Simulation summary

graphite(0001) surface, one impact of a neutral 30 eV Ar atom, incident along the normal, on a line that passes 0.08 Å from C at the top and 1.36 Å from C at the top, slab at 0 K; r²SCAN molecular dynamics (remark: one trajectory, not a mean); deepest penetration of the argon projectile beneath the uppermost slab atom (negative if it stays above that atom) -0.57 Å; projectile–C distance of closest approach 1.45 Å; largest kinetic energy acquired by a recoiling C atom of the target 4.45 eV